## α-Al2O3 [R-3c], Si on Al's site next to Ti on Al's site
hybrid DFT (HSE06) results
E(1−/2−) - E_VBM: 7.28 eV
E_CBM - E(1−/2−): 0.83 eV
E(2−/3−) - E_VBM: 8.04 eV
E_CBM - E(2−/3−): 0.07 eV
E(3−/4−) - E_VBM: 8.06 eV
E_CBM - E(3−/4−): 0.05 eV

## pyrite-type tin dioxide, niobium atom occupying a tin lattice site
r2SCAN with HSE06 band edges results
E(1+/0) - E_VBM: 2.56 eV
donor ionization energy (1+/0): 0.01 eV

## Cu₂CdGeTe₃S [Cm], dysprosium atom occupying a cadmium lattice site
r2SCAN+rVV10 with HSE06 band edges results
remark: 4f levels left out
E(1+/0) - E_VBM: 0.74 eV
donor ionization energy (1+/0): 0.02 eV

## low quartz (silica), oxygen divacancy
DFT (r2SCAN) results
remark: v_O–v_O(+2) may not be converged
E(2+/0) - E_VBM: 1.99 eV